First-principles data

Crystal; Method; Remark; Result
F-43m CuCl(100) on F-43m GaP(100), fit 2; r2SCAN+rVV10 with HSE06 band edges; this method missed its lab check; "hole barrier from the film into the substrate 0.17 eV; electron barrier from the substrate into the film 0.32 eV"
VNi2/diamond (110); DFT (r2SCAN); -; specific interfacial energy 2.98 J m⁻²
niobium-tin (100) contact on silica (001) [P41212]; r2SCAN+rVV10 with HSE06 band edges; this method failed a lab check: a barrier's change between two metals on one substrate; "Schottky barrier to the conduction band 2.99 eV; Schottky barrier to the valence band 4.56 eV"
Zn0.0625Mg0.9375S0.75Se0.25/Al0.3125Ga0.6875As0.875P0.125, (110) orientation, at the in-plane lattice constant of Ge; HSE06 + SOC; this method failed a lab check: barrier for electrons; electron barrier from the first layer into the second layer -0.114 eV